Calculated properties

isolated Ti adatom on Au(111) at an A step (square microfacet); r2SCAN+rVV10 (remark: this method missed its lab check on metal adatoms; one such structure, met by chance); adsorption energy vs. the gas-phase atom in the incorporated or restructured geometry: -5.244 eV